DFT results

We ran r²SCAN+U on Ba3MnMo2O9 in C2 and found that its μ_0M_s is 0.17 T.
We ran DFT-r2SCAN on Hf2Co5AlB2 in P4/mbm and found that its μ_0M_s is 0.15 T and its spin polarization at the Fermi level is 61 %.
When Ba4CrSn3O12 in Im-3m is calculated with r²SCAN+U, the μ_0M_s is 0.086 T.
When La4FeRu3As4O4 in P-42m is calculated with DFT-r2SCAN, the μ_0M_s is 0.051 T and the spin polarization at the Fermi level is 31 %.
We ran DFT-r2SCAN on Sc2S in P63mc and found that its μ_0M_s is 0.031 T and its spin polarization at the Fermi level is 46 %.
We ran r²SCAN+rVV10 on CaPuI6 in R-3 and found that its μ_0M_s is 0.14 T.
When CoNi5Pd2 in Immm is calculated with DFT-r2SCAN, the μ_0M_s is 0.75 T and the spin polarization at the Fermi level is -67 %.
When MnRuRhSb in F-43m is calculated with DFT-r2SCAN, the μ_0M_s is 0.96 T and the spin polarization at the Fermi level is 94 %.
We ran DFT-r2SCAN on Ba12Sr3Mg in P4/mmm and found that its μ_0M_s is 0.002 T and its spin polarization at the Fermi level is 13 %.
When FeCoPt2 in Cmmm is calculated with DFT-r2SCAN, the μ_0M_s is 1.30 T and the spin polarization at the Fermi level is -57 %.
We ran r²SCAN+rVV10 on K2LiMnAs2 in Ibam and found that its μ_0M_s is 0.31 T and its spin polarization at the Fermi level is 100 %.
We ran DFT-r2SCAN on BaAg2CrS4 in I222 and found that its μ_0M_s is 0.12 T.